Computed values

HSE06 run on arsenic(III) iodide (AsI₃), cadmium atom occupying an arsenic lattice site in a sheet, sublattice concentration 1/8 (remark: doubtful) finished: net μ_spin per cell = 1 μB
PBEsol run on triclinic LuAgV₄O₁₂ in P1̄, neutral oxygen-site vacancy (site 6 of 6), 36 atoms per supercell finished: net μ_spin per cell = 2 μB